Simulation summary

Compound & Space group & System & Method & Result \\
\hline
VTiZrN3 & P-3m1 & P-3m1 chemical order, 0% hetero-pairs & PBEsol & E_form -1.60 eV atom⁻¹ \\
TaV2Ni6Hg3 & Cmmm & - & HSE06 & calculated bandgap energy 0.00 eV \\
Rh2MnSeO8 & P2/m & lattice parameters set to MnRh2TeO8 values & r2SCAN & mean nearest-neighbor separation 1.932 Å; mean distance d_avg of the 6 nearest atoms from the Se site 1.974 Å \\
TiGeO4 & I-4m2 & - & OFR2 & E_form -2.41 eV atom⁻¹ \\
CoAl2 & Fm-3m & - & PBEsol & stiffness matrix element C44 48.56 GPa; polycrystalline Poisson's ratio ν (Hill average) 0.318; longitudinal sound velocity v_l (polycrystalline) 6.789 km/s; transverse wave speed c_T in a polycrystalline solid 3.511 km/s; elastic-constant Debye temperature T_D 476.9 K \\
Sn3Ta2S6Se4 & P3m1 & - & r2SCAN+rVV10 & E_form -0.70 eV atom⁻¹ \\
InPt2Cr & P4/mmm & - & SCAN & magnetic moment per atom 0.00 Bohr magnetons per atom \\
In2HfZrF10 & Cm & - & HSE06 & calculated bandgap energy 4.53 eV \\